r2SCAN run on YCr2Si2 (space group I4/mmm) finished: magnetic moment per atom = 0.00 μB/atom
r2SCAN run on Y4PdAg2Ga (space group No. 166) finished: ρλ along the worst axis = 15.6 ×10⁻¹⁶ Ω m²
r2SCAN run on NiCuZn2 (space group No. 225) finished: ω_p = 8.17 eV, root-mean-square Fermi velocity = 9.11 ×10⁵ m/s, λ × ρ_0 = 6.76 ×10⁻¹⁶ Ω m²
r2SCAN+U run on ZnV3O8 (space group No. 8) finished: valence band effective density of states N_v at 300 K = 4.8e+20 per cm³, energy separation to the next valence band of the same spin = 0.56 eV, E_VBM − E_VBM(opposite spin) = 0.62 eV